Computed values

Nb2Co2SiGe (space group P-4m2)
functional: MS-PBEl
remark: doubtful
directional harmonic mean hole mass ⟨1/m_h*⟩⁻¹: 0.581 m_0

stishovite (SiO2) (space group P42/mnm)
functional: GLLB-SC
directional harmonic mean hole mass ⟨1/m_h*⟩⁻¹: 1.277 m_0

Bi3AsTe6 (space group R3m)
functional: LDA
remark: doubtful: the gap is so narrow that the bands may be inverted
directional harmonic mean hole mass ⟨1/m_h*⟩⁻¹: 0.121 m_0

C12H16CdN2S8 (space group C2/m)
functional: rVV10
remark: doubtful
directional harmonic mean hole mass ⟨1/m_h*⟩⁻¹: 2.501 m_0